First-principles data

Calculations on the adsorbed product of the step O-GaMe2* + H2O → O-GaMe(OH)* + CH4 (earlier: GaMe3 binds at O-H and loses Me as CH4) on OH-terminated amorphous InGaZnO<sub>4</sub> (6.9 OH nm⁻²) (surface coverage 0.86 nm⁻²) with r²SCAN on r²SCAN+rVV10 geometries (remark: one small patch, and a learned potential made the glass; the surface is metastable, as it has a lower form; the product may have lower forms) yield an adsorbate-induced vacuum level shift relative to the adsorbate-free surface of -0.31 eV.
With r²SCAN on r²SCAN+rVV10 geometries, we obtain for intact adsorbed NH3 on OH-terminated amorphous SiO<sub>2</sub> (4.1 OH nm⁻²) (surface coverage 0.69 nm⁻²) (remark: one small patch, and a learned potential made the glass; the surface is metastable, as it has a lower form) an adsorbate-induced vacuum level shift relative to the adsorbate-free surface of -0.03 eV.
With r²SCAN on r²SCAN+rVV10 geometries, we obtain for reacted tBuCOOH (split into C5H9O2 (on Hf) and H (on O)) on OH-terminated amorphous HfO<sub>2</sub> (6.7 OH nm⁻²) (surface coverage 0.84 nm⁻²) (remark: one small patch, and a learned potential made the glass; other products may be lower) an adsorbate-induced vacuum level shift relative to the adsorbate-free surface of -0.49 eV.
With r²SCAN on r²SCAN+rVV10 geometries, we obtain for the adsorbed product of the step N-MoF5* + NH3 → N-MoF4(NH2)* + HF (earlier: MoF6 binds at N-H and loses F as HF) on β-Si<sub>3</sub>N<sub>4</sub>(0001) slab terminated by 6.0 NH<sub>2</sub> and 6.0 NH per square nanometer of surface (surface coverage 0.67 nm⁻²) (remark: the product may have lower forms) an adsorbate-induced vacuum level shift relative to the adsorbate-free surface of 1.48 eV.
With r²SCAN on r²SCAN+rVV10 geometries, we obtain for reacted SiH2Cl2 (split into ClH2Si (on Ge) and Cl (on Ge)) on clean (100) surface of germanium with p(2×2) ordering of buckled dimers (surface coverage 0.78 nm⁻²) (remark: other products may be lower) an adsorbate-induced vacuum level shift relative to the adsorbate-free surface of 0.22 eV.
Calculations on the adsorbed product of the step O-SiMe3* + AlMe3 → O-AlMe2* + SiMe4 (earlier: SiMe3(NMe2) binds at O-H and loses NMe2 as HNMe2) on hydroxylated α-Al<sub>2</sub>O<sub>3</sub>(0001) (15.3 bridging OH/nm²) (surface coverage 0.73 nm⁻²) with r²SCAN on r²SCAN+rVV10 geometries (remark: the product may have lower forms) yield an adsorbate-induced vacuum level shift relative to the adsorbate-free surface of 0.58 eV.
Calculations on reacted AlMe2Cl (split into CH3AlClF (with F from the slab, on F) and CH3 (on Si)) on silicon (100) surface in the 2×1 reconstruction with one fluorine atom bonded to each dimer atom (surface coverage 0.85 nm⁻²) with r²SCAN on r²SCAN+rVV10 geometries (remark: other products may be lower) yield an adsorbate-induced vacuum level shift relative to the adsorbate-free surface of -0.77 eV.
With r²SCAN on r²SCAN+rVV10 geometries, we obtain for intact adsorbed O3 on H:Si<sub>0.5</sub>Ge<sub>0.5</sub>(100)-(2×1) with both atoms of every dimer singly H-terminated (surface coverage 0.82 nm⁻²) (remark: one random arrangement of the alloy; at best metastable, as a reacted form is lower; a bond of the surface opens) an adsorbate-induced vacuum level shift relative to the adsorbate-free surface of 0.38 eV.
With r²SCAN on r²SCAN+rVV10 geometries, we obtain for the adsorbed product of the step O-H* + AlCl3 → O-AlCl2* + HCl on hydroxylated wurtzite ZnO(0001), with 5.6 bridging OH per nm² (coverage 0.92 per nm²) (remark: the slab has an unscreened polarization field; the product may have lower forms) an adsorbate-induced vacuum level shift relative to the adsorbate-free surface of 1.74 eV.
Calculations on the adsorbed product of the step MoO2Cl2 → MoO2Cl* + Cl* on clean rutile TiO<sub>2</sub>(110) (surface coverage 0.87 nm⁻²) with r²SCAN on r²SCAN+rVV10 geometries (remark: the product may have lower forms) yield an adsorbate-induced vacuum level shift relative to the adsorbate-free surface of 0.40 eV.
Calculations on the adsorbed product of the step O-H* + SiMe3(NMe2) → O-SiMe3* + HNMe2 on hydroxylated β-Ga2O3(010), with 5.8 terminal OH and 5.8 bridging OH per nm² (coverage 0.73 per nm²) with r²SCAN on r²SCAN+rVV10 geometries (remark: the product may have lower forms) yield an adsorbate-induced vacuum level shift relative to the adsorbate-free surface of 0.04 eV.